Computed values

antipolar o-Hf₀.₅Zr₀.₅O₂ (Pbca) with 18.8% Gd cation substitution compensated by 4.69% vacancies on the O sublattice, unstressed, disorder represented by a single Hf₁₃Zr₁₃Gd₆O₆₁ quasirandom cell by r²SCAN+rVV10 (remark: not checked against measurements; the polar phase is strongly distorted; a more distorted form of the stress-free polar phase is lower; the antipolar phase is strongly distorted; a more distorted form of the stress-free antipolar phase is lower) -> relative energy with respect to the ferroelectric Pca2_1 phase -29.8 meV per formula unit
monoclinic (P21/c) Hf0.5Zr0.5O2 with La on 12.5% of the cation sites and compensating vacancies on 3.12% of the O sites, stress-free, one quasi-random Hf14Zr14La4O62 cell by r²SCAN+rVV10 (remark: not checked against measurements) -> relative energy with respect to the ferroelectric Pca2_1 phase -0.3 meV per formula unit
antipolar orthorhombic Hf₀.₅Zr₀.₅O₂ (Pbca) with 3.12 cat.% Gd, 3.12 cat.% Sc and charge-compensating oxygen vacancies (1.56% of O sites), unstressed, disorder represented by a single Hf₁₅Zr₁₅GdScO₆₃ quasirandom cell by DFT-LDA (remark: not checked against measurements) -> relative energy with respect to the ferroelectric Pca2_1 phase -13.1 meV per formula unit
tetragonal (P42/nmc) Hf₀.₅Zr₀.₅O₂ co-doped with Gd on 12.5% and Si on 6.25% of the cation sites, with compensating vacancies on 3.12% of the O sites, unstressed, disorder represented by a single Hf₁₃Zr₁₃Gd₄Si₂O₆₂ quasirandom cell by GGA-PBEsol (remark: the same calculation in r2SCAN+rVV10 missed its lab check; a more distorted form of the stress-free polar phase is lower; the tetragonal cell is distorted, and is tetragonal only on average) -> relative energy with respect to the ferroelectric Pca2_1 phase -55.0 meV per formula unit
m-Hf₀.₅Zr₀.₅O₂ (space group P21/c) with substitutional Y at 6.25% and Ti at 3.12% of cation sites plus charge-compensating vacancies at 1.56% of O sites, unstressed, disorder represented by a single Zr₁₅Hf₁₄Y₂TiO₆₃ quasirandom cell by DFT-LDA (remark: not checked against measurements) -> relative energy with respect to the ferroelectric Pca2_1 phase -38.2 meV per formula unit
monoclinic (P21/c) ZrO2 with Ba on 9.38% of the cation sites and compensating vacancies on 4.69% of the O sites, stress-free, one quasi-random Zr29Ba3O61 cell by HSE06 on r²SCAN+rVV10 geometries (remark: not checked against measurements; the polar phase is strongly distorted) -> relative energy with respect to the ferroelectric Pca2_1 phase -7.7 meV per formula unit
HfO₂ (Pbcn, SG 60) with indium at 18.8% of cation sites, charge neutrality being kept by oxygen vacancies at 4.69% of oxygen sites, unstressed, disorder represented by a single Hf₂₆In₆O₆₁ quasirandom cell by HSE06 on r²SCAN+rVV10 geometries (remark: not checked against measurements) -> relative energy with respect to the ferroelectric Pca2_1 phase 43.8 meV per formula unit
t-phase ZrO₂ (space group P42/nmc) with 9.38 cation% Al and 9.38 cation% V, unstressed, disorder represented by a single Zr₂₆Al₃V₃O₆₄ quasirandom cell by GGA-PBEsol (remark: the same calculation in r2SCAN+rVV10 missed its lab check; the polar phase is strongly distorted; the tetragonal cell is distorted, and is tetragonal only on average) -> relative energy with respect to the ferroelectric Pca2_1 phase -45.9 meV per formula unit
titanium-doped tetragonal-phase ZrO₂ (P42/nmc), doping level 6.25% of cation sites, unstressed, disorder represented by a single Zr₃₀Ti₂O₆₄ quasirandom cell by GGA-PBEsol (remark: the same calculation in r2SCAN+rVV10 missed its lab check) -> relative energy with respect to the ferroelectric Pca2_1 phase 18.9 meV per formula unit
m-Hf₀.₅Zr₀.₅O₂ (space group P21/c) with substitutional Al at 6.25% and Sc at 6.25% of cation sites plus charge-compensating vacancies at 3.12% of O sites, unstressed, disorder represented by a single Hf₁₄Zr₁₄Al₂Sc₂O₆₂ quasirandom cell by DFT-LDA (remark: not checked against measurements; a more distorted form of the stress-free polar phase is lower) -> relative energy with respect to the ferroelectric Pca2_1 phase -40.4 meV per formula unit
gallium and tantalum co-doped Hf₀.₅Zr₀.₅O₂, monoclinic P21/c polymorph, 6.25% and 6.25% of cation sites respectively, unstressed, disorder represented by a single Hf₁₄Zr₁₄Ga₂Ta₂O₆₄ quasirandom cell by r²SCAN (remark: not checked against measurements) -> relative energy with respect to the ferroelectric Pca2_1 phase -51.7 meV per formula unit
La-substituted Pbca ZrO₂ (6.25% of cation sites) carrying both compensating (1.56%) and uncompensated (1.56%) vacancies on the O sublattice, unstressed, disorder represented by a single Zr₃₀La₂O₆₂ quasirandom cell by GGA-PBEsol (remark: not checked against measurements) -> relative energy with respect to the ferroelectric Pca2_1 phase -7.0 meV per formula unit
non-polar orthorhombic (Pbcn) HfO2 with Gd on 3.12% of the cation sites and Nb on 3.12% of the cation sites, stress-free, one quasi-random Hf30GdNbO64 cell by r²SCAN+rVV10 (remark: not checked against measurements) -> relative energy with respect to the ferroelectric Pca2_1 phase 63.5 meV per formula unit
antipolar orthorhombic (Pbca) ZrO2 with Nb on 12.5% of the cation sites and compensating vacancies on 3.12% of the cation sites, stress-free, one quasi-random Zr27Nb4O64 cell by DFT-LDA (remark: not checked against measurements) -> relative energy with respect to the ferroelectric Pca2_1 phase -16.9 meV per formula unit
P42/nmc-phase Hf₀.₅Zr₀.₅O₂ whose cation sites are 3.12% Be and whose O sites are 1.56% vacant, the vacancies compensating the dopant, unstressed, disorder represented by a single Zr₁₆Hf₁₅BeO₆₃ quasirandom cell by r²SCAN+rVV10 (remark: this method missed its lab check) -> relative energy with respect to the ferroelectric Pca2_1 phase 18.0 meV per formula unit
Hf₀.₅Zr₀.₅O₂, antipolar o-phase (Pbca), Si on 3.12% of cation sites, 1.56% of O sites vacant and uncompensated, unstressed, disorder represented by a single Zr₁₆Hf₁₅SiO₆₃ quasirandom cell by r²SCAN+rVV10 (remark: not checked against measurements) -> relative energy with respect to the ferroelectric Pca2_1 phase 4.2 meV per formula unit